Simulation summary

Cu3Br2I (space group I4/mmm) by GFN1-xTB (tight binding) => softest optical mode frequency at q = 0 (negative if unstable) 38.18 cm^-1
AcCl3 (actinium(III) chloride) (space group P6_3/m), using the AcBr3 cell parameters by PBEsol => softest optical mode frequency at q = 0 (negative if unstable) 54.50 cm^-1, orientationally averaged electronic relative permittivity εr,∞ 3.209, mean long-wavelength refractive index 1.791, birefringence (ne − no) 0.094
AgCuPdSb (space group F-43m) by WC => softest optical mode frequency at q = 0 (negative if unstable) 103.5 cm^-1
Sb2Te3 (antimony tritelluride) (space group R-3m), P = 4 GPa by PET-MAD-S 1.6+D3(BJ) (machine-learned potential) => softest optical mode frequency at q = 0 (negative if unstable) 61.03 cm^-1
Cu6SbSn (space group P4/mmm) by SevenNet-l3i5 (machine-learned potential) => softest optical mode frequency at q = 0 (negative if unstable) 60.52 cm^-1
Mg3Zn3As4 (space group P-42m) by PET-OMat-S (machine-learned potential) => softest optical mode frequency at q = 0 (negative if unstable) -64.41 cm^-1
HgBa2CuO4 (space group P4/mmm), +3% biaxial strain in the (001) plane, other dimensions held by MACE-MPA-0 (machine-learned potential) => softest optical mode frequency at q = 0 (negative if unstable) 15.14 cm^-1
HgCdSTe (space group P3m1), +1% (0001) biaxial strain by Stillinger-Weber (force field) => softest optical mode frequency at q = 0 (negative if unstable) 55.59 cm^-1
Sr2NI (strontium nitride iodide) (space group R-3m) by PBE => softest optical mode frequency at q = 0 (negative if unstable) 60.30 cm^-1, orientationally averaged electronic relative permittivity εr,∞ 5.536, mean long-wavelength refractive index 2.353
γ-gallium monoselenide by r2SCAN+D4 => softest optical mode frequency at q = 0 (negative if unstable) 59.43 cm^-1
hcp Rh (space group P63/mmc), at 6 GPa by LDA => softest optical mode frequency at q = 0 (negative if unstable) 165.2 cm^-1
Pd2Au3Ag2Si3 (palladium gold silver silicide) (space group P2/m) by PET-OMat-S (machine-learned potential) => softest optical mode frequency at q = 0 (negative if unstable) 35.74 cm^-1
LiMgP (lithium magnesium phosphide) (space group P4/nmm) by PET-OMat-S (machine-learned potential) => softest optical mode frequency at q = 0 (negative if unstable) -112.0 cm^-1
Na4IrO4 (sodium iridium oxide) (space group I4/m), P = 10 GPa by PET-OMAD-S (machine-learned potential) => softest optical mode frequency at q = 0 (negative if unstable) 172.6 cm^-1
MoCrS4 (molybdenum chromium sulfide) (space group P-6m2), +2.4% (0001) biaxial strain by LDA => softest optical mode frequency at q = 0 (negative if unstable) 37.25 cm^-1
half-Heusler titanium nickel stannide, +2.25% (001) biaxial strain, out-of-plane dimension fixed by SevenNet-0+D3(BJ) (machine-learned potential) => softest optical mode frequency at q = 0 (negative if unstable) 171.9 cm^-1